Crystal & Space group & System & lab value & Method & Remark & Result \\
\hline
nickel monosilicide & Pnma & (100) facet, outer planes as cut: Si/Si/Ni/Ni at depths of 0.0/0.7/1.6/1.7 Å, axes: 5.2 × 3.4 × 5.6 Å & NiSi (Pnma): work function = 4.84 eV & rev-vdW-DF2 & not checked against measurements & work function 5.2 eV \\
vanadium disilicide & P6$_2$22 & substitutional nickel impurity at the vanadium site & - & DFT (PBEsol) & not checked against measurements & formation energy relative to that of Ni's most stable site (extreme V-rich limit, where a native defect costs no energy) 1.96 eV; formation energy relative to that of Ni's most stable site (extreme Si-rich limit, where a native defect costs no energy) 0.00 eV; formation energy relative to that of Ni's most stable site (chemical potentials midway between their two extremes) 0.00 eV \\
surface reaction HCOOH* + Cl* ⟶ HCOO* + HCl* on the Mo(321) slab & - & - & - & optB88-vdW//rev-vdW-DF2 & not checked against measurements & reaction energy (each species adsorbed separately) 1.32 eV \\
rutile SnO2 & P42/mnm & F on O's site next to a vacancy of Sn, charge -2, spin 1/2, about C1 symmetry, nucleus: F with 2 Sn at 2.05 to 2.07 Å, part of the defect, 4.54 Å from the atom with the most spin & - & PBEsol on HSE06 geometries & - & net spin on the atom (in its Voronoi cell) 0.000 electrons \\